Calculated properties

r²SCAN+rVV10 predicts that Li2PdF4 (I4/m) has a formation energy from the elements of -2.36 eV/atom. r2SCAN predicts that pyroxene CaZnGe₂O₆ has a calculated min. direct gap of 3.35 eV. VASP (PBE) predicts that C-face 3C-SiC(111) terminated with 2/3 H and 1/3 Cl has an energy of grafting of 0.308 eV per site, an ionisation potential of 5.48 eV and an electron affinity (EA) of 4.13 eV. r2SCAN predicts that YTaC₂ (No. 227) has a magnetization M of 0.00 μB per atom. r2SCAN gives Pt₂Ga₂Ge (No. 194) a magnetization M of 0.00 μB per atom. r2SCAN gives NdRh₂In₇ (No. 123) a volume of 23.3 Å3/atom. r2SCAN gives CsLiY₂O₄ (No. 160) a formation energy from the elements of -2.98 eV/atom. r²SCAN+rVV10 gives Rb₃BiZrO₆ (No. 5) a density of 5.37 g cm⁻³, a decomposition energy (negative if stable) of 98 meV/atom and a cohesive energy (E_coh) of 4.56 eV/atom. r²SCAN+U, scaled to measurement gives Ca₂ZnSi₂O₇ (No. 113) a Mn²⁺ luminescence energy from r2SCAN+U of 2.42 eV. r²SCAN+rVV10 predicts that Na2SiS3 (Cmc21) has a formation energy from the elements of -1.15 eV/atom. r2SCAN gives ThIrGe2 (Cmcm) a density of 11.75 g cm⁻³, a decomposition energy (negative if stable) of 24 meV/atom, a cohesive energy (E_coh) of 6.04 eV/atom and an electronic DOS g(EF) of 0.43 per eV per atom. PBE predicts that Heusler Au₂HfIn has a magnetization M of 0.00 μB per atom. r²SCAN, against HSE06's band edges predicts that a Li-for-Zn substitution in ordered Cd₀.₂₅Zn₀.₇₅Se (No. 215) has a deepest defect level measured from the nearest band edge of 0.15 eV and a dopant acceptor level above the VBM of 0.15 eV. Our DFT code (PBEsol) predicts that SiO2: α-quartz with 2 O removed, structure 6dbd7c has an energy relative to the initial configuration of 0.28 eV. r²SCAN+rVV10 predicts that NbReO₆ (No. 75) has a volume of 13.7 Å3/atom. r2SCAN predicts that the (111) surface of LuNiSi3 (Cmmm) (no spin) has a surface energy per unit area of 1.58 J/m².